crystal & case & functional & remark & spin moment change Δm_s of the FM slab on coating [μB per molecule] \\
\hline
clean Ni(111) single-crystal surface & ordered monolayer of the phosphonic acid C18H39O3P (R-PO(OH)2 → RPO3H* + ½ H2, R = octadecyl), coverage 3.21 molecules nm⁻², 1 per surface cell & rev-vdW-DF2 & not checked against measurements; uncertain by about 0.2 μB & 0.3 \\